Simulation summary

- amorphous gallium zinc oxide with an atomic Ga:Zn ratio of 1:5, Ga atom (bonded to 4 O at 1.81 to 1.85 Å), sample 6, generated by quenching, no defect introduced: HSE06 on r2SCAN geometries (remark: such values missed their lab check; a learned potential made the glass) quadrupole coupling C_Q of ⁷¹Ga 6.8 MHz
- SiH$_{3}$CH$_{3}$* → SiH$_{2}$CH$_{3}$* + H* reaction on CH$_{3}$-precovered (8.2 CH$_{3}$/nm²) RuSi(110) of CsCl type with Ru/Si termination, slab cell with a surface area of 0.97 nm²: harmonic transition-state theory on r2SCAN+rVV10//rev-vdW-DF2 (remark: the same calculation in rev-vdW-DF2 missed its lab check on clean surfaces' barriers; the surface itself rearranges; the layer rearranges into a higher form than its reference, and a lower one may exist) log10 of the forward rate constant in s⁻¹ (200 °C) 10.0, log10 of the forward rate constant in s⁻¹ (300 °C) 10.6, log10 of the forward rate constant in s⁻¹ (400 °C) 11.0, log10 of the backward rate constant in s⁻¹ (300 °C, per site at unit coverages) 6.3, log10 of the reaction probability per collision from the gas (300 °C, if the layer doesn't block it) -4.6